{"formula": "triclinic Ge4Se3S", "sg": "P-1", "case": "Te-on-S substitution, chemically ordered alloy", "xc": "r2SCAN+rVV10", "Q_Bader(Te), q = 0 [e]": -0.39}